First-principles data

LAK on r²SCAN geometries gives an O atom (bonded to 3 Ga; 3.82 Å from the defect) at an O vacancy holding one H (charge +1; as H on metal; the missing O was bonded to 2 Ga and 1 Zn; nearest metals Ga at 1.8 Å, Ga at 2.2 Å, Zn at 2.4 Å, Ga at 2.9 Å and Ga at 3.1 Å) in a-GaZnO (Ga:Zn = 5:1) (remark: such values missed their lab check; a learned potential made the glass) a NQCC C_Q for ¹⁷O of 4.18 MHz.
HSE06 on r²SCAN geometries predicts that an O atom (bonded to 3 In; 3.15 Å from the defect) at interstitial H (charge -1; as H on metal; nearest metals In at 1.8 Å, In at 2.2 Å, Zn at 2.8 Å, In at 3.2 Å and Ga at 3.4 Å) in amorphous multicomponent oxide with In, Ga and Zn cations in a mole ratio of 3:2:1 (remark: such values missed their lab check; a learned potential made the glass; usually not the lowest form at this charge) has a NQCC C_Q for ¹⁷O of 6.13 MHz.
LAK on r²SCAN geometries gives an O atom (bonded to 3 Ga; 3.22 Å from the defect) at an O vacancy with one H 3.5 Å away (charge -1; as H on metal; the missing O was bonded to 2 Ga and 1 Zn; the metals nearest to the vacant site are Ga at 1.3 Å, Ga at 1.8 Å, Zn at 2.1 Å, Ga at 3.2 Å and Ga at 3.5 Å) in amorphous Ga-Zn oxide (Ga:Zn = 2:1) (remark: such values missed their lab check; a learned potential made the glass; metals trap two of the electrons) a NQCC C_Q for ¹⁷O of 4.85 MHz.
r2SCAN meta-GGA predicts that an O atom (neighbours Ga at 1.94 Å (which has 5 O), In at 2.20 Å (6 O), In at 2.22 Å (5 O), In at 2.46 Å (5 O); 1.55 Å from the defect) at an O vacancy (charge 0; the missing O was bonded to 2 In and 1 Ga; nearest metals Ga at 1.6 Å, In at 1.7 Å, In at 2.7 Å, In at 2.9 Å and Ga at 3.4 Å) in amorphous In-Ga oxide (In:Ga = 1:2) (remark: such values missed their lab check; a learned potential made the glass) has a NQCC C_Q for ¹⁷O of -2.11 MHz and a η (EFG) of 0.20.
HSE06 on r²SCAN geometries predicts that an O atom (bonded to 3 In; 2.69 Å from the defect) at interstitial H (charge +1; as a hydroxyl; nearest metals In at 2.6 Å, In at 2.7 Å, In at 2.8 Å, In at 2.9 Å and In at 3.1 Å) in a-InZnO (In:Zn = 5:1) (remark: such values missed their lab check; a learned potential made the glass) has a NQCC C_Q for ¹⁷O of 5.36 MHz.